First-principles data

## indium aluminum gallium oxide In2AlGaO6 (space group R3, #146), -2% biaxial strain parallel to (0001)
DFT (PBEsol) results
cell volume per atom: 10.4 Å³/atom

## elpasolite (AlNaK2F6), +2% biaxial strain parallel to (110)
PBE+D3 results
theoretical band gap: 6.74 eV

## ordered Sn0.5Ge1.5Pb (space group I-4m2, #119)
DFT (PBEsol) results
electronic DOS in a window of about ±0.2 eV centered on the Fermi energy: 0.135 states/eV per atom

## Au4NiAgSn6 intermetallic (space group P3m1, #156)
PET-OMat-S (machine-learned potential) results
remark: without LO-TO splitting
highest-frequency Γ mode without LO–TO splitting: 226 cm^-1

## PdAg4Cd2Au intermetallic (space group R-3m, #166)
MACE-MPA-0 (machine-learned potential) results
cell volume per atom: 18.4 Å³/atom

## GdOBr (space group P4/nmm), -3% biaxial strain in the (001) plane
DFT-LDA results
magnetic moment per atom: 2.33 μB/atom

## 4H-SnS2 (space group P63mc), +1.6% biaxial strain in the (0001) plane
PBE+D3 results
E_strain: 5.009 meV per atom
mean in-plane stress (negative in compression): 2.100 GPa

## Y2GeSiO7 (space group Cm, #8), at the lattice parameters of La2GeSiO7
MACE-MPA-0+D3(BJ) (machine-learned potential) results
VRH shear modulus G: 48.05 GPa
E_Hill: 121.2 GPa

## magnesium zirconium titanium oxide Mg2ZrTiO6 (space group I4mm, #107), under an applied pressure of 5 GPa
DFT (PBE) results
calculated density: 3.644 g/cc
average nearest-neighbor distance ⟨d_NN⟩: 1.917 Å
closest interatomic contact involving titanium: 1.740 Å

## lead zirconium hafnium oxide Pb2ZrHfO6 (space group P4/mmm, #123)
DFT (PBE) results
remark: doubtful
m_e*: 0.27 mₑ

## titanium oxide TiO2 (space group Fd-3m, #227), -1.5% biaxial strain parallel to (110)
PBE0 results
theoretical minimum direct band gap: 5.702 eV
measured: unstrained TiO2 (anatase, I41/amd): smallest direct gap 3.5 eV

## pseudobrookite-type Ti2MgO5, under biaxial strain of +2% in the (100) plane, other dimensions fixed
GFN1-xTB (tight binding) results
remark: doubtful
m_e*: 2.34 mₑ